formula  symmetry  system  functional  result
orthorhombic SrNiIn4  Cmcm  neutral In vacancy, site 4a at 0 0 0, In-rich  DFT (r2SCAN)  formation energy before geometry optimization 1.08 eV; total magnetic moment change ΔM 0.0 μ_B
tetragonal Bi3O2S3  I4/mmm  neutral S vacancy, site 4e at 0 0 0.48, S-rich  r2SCAN+rVV10  formation energy before geometry optimization 1.27 eV; total magnetic moment change ΔM 0.0 μ_B
La2W3O12  C2/c  neutral W vacancy, site 4e at 0 0.88 0.25, W-rich  DFT (r2SCAN)  formation energy before geometry optimization 18.61 eV; total magnetic moment change ΔM 2 μ_B
orthorhombic Zr3AlN  Cmcm  neutral Zr vacancy, site 8f at 0 0.37 0.04, Zr-rich  DFT (r2SCAN)  formation energy before geometry optimization 4.21 eV; total magnetic moment change ΔM 0.0 μ_B
orthorhombic V5Si  Cmmm  neutral Si vacancy, Si-rich  DFT (r2SCAN)  formation energy before geometry optimization 4.28 eV; total magnetic moment change ΔM 0.0 μ_B
trigonal V6C5  -  neutral vanadium vacancy, site 6c at 0.47 0.22 0.25, V-rich  DFT (r2SCAN)  formation energy before geometry optimization 4.51 eV; total magnetic moment change ΔM 0.0 μ_B
cubic NH4BPO4F  P213  neutral O vacancy, site 12b at 0.05 0.79 0.86, O-rich  DFT (r2SCAN)  formation energy before geometry optimization 6.03 eV; total magnetic moment change ΔM 0.0 μ_B
monoclinic Nb6C5  C2/m  neutral Nb vacancy, site 8j at 0.24 0.18 0.25, Nb-rich  DFT (r2SCAN)  formation energy before geometry optimization 4.45 eV; total magnetic moment change ΔM 0.0 μ_B
monoclinic Cu5Sn2S7  C2  neutral S vacancy, site 4c at 0.15 0.23 0.94, S-rich  DFT (r2SCAN)  formation energy before geometry optimization 2.65 eV; total magnetic moment change ΔM 0.0 μ_B
hexagonal GeNb3S6  P63/mcm  neutral Nb vacancy, site 2a at 0 0 0.25, Nb-rich  DFT (r2SCAN)  formation energy before geometry optimization 6.43 eV; total magnetic moment change ΔM 0.0 μ_B
rhombohedral ZnAlAsSe  R3m  neutral Zn vacancy, Zn-rich  DFT (r2SCAN)  formation energy before geometry optimization 3.38 eV
BiSbS3  Pnma  neutral Bi vacancy, Bi-rich  r2SCAN+rVV10  formation energy before geometry optimization 4.62 eV; total magnetic moment change ΔM 1 μ_B